## LaHBrI (R3m), at 2 GPa
r²SCAN+D3(BJ) results
lowest optical phonon frequency at Γ (imaginary shown as negative): 87.91 cm^-1

## intermetallic TiCoPtGa (I4̄m2, No. 119)
HSE06 results
lowest optical phonon frequency at Γ (imaginary shown as negative): 142.6 cm^-1

## hafnium palladium germanide (HfPdGe) (P6₃mc, No. 186)
PBEsol results
lowest optical phonon frequency at Γ (imaginary shown as negative): 90.92 cm^-1
phonon-limited in-plane resistivity ρab at 300 K: 46.03 uOhm cm
phonon-limited resistivity along the c axis at 300 K: 96.00 uOhm cm
electron-phonon coupling strength λ: 0.338
conduction-electron mean free path at 300 K: 13.59 nm

## ScSbSe3 (P21/m), +2% uniaxial strain along [100], other dimensions held
rVV10 results
lowest optical phonon frequency at Γ (imaginary shown as negative): 47.89 cm^-1

## barium nickel oxide (Ba₃NiO₄) (R3̄c, No. 167), -1.2% uniaxial strain along [11-20]
r2SCAN results
lowest optical phonon frequency at Γ (imaginary shown as negative): -343.2 cm^-1

## intermetallic Rh₄AgLi (Pmmm, No. 47)
PBEsol results
lowest optical phonon frequency at Γ (imaginary shown as negative): 76.90 cm^-1

## intermetallic CrAu₃ (Pm3̄m, No. 221)
PBEsol results
lowest optical phonon frequency at Γ (imaginary shown as negative): 86.84 cm^-1

## copper mercury thallium telluride (CuHg₂TlTe₄) (Cm, No. 8)
PBEsol results
lowest optical phonon frequency at Γ (imaginary shown as negative): 19.05 cm^-1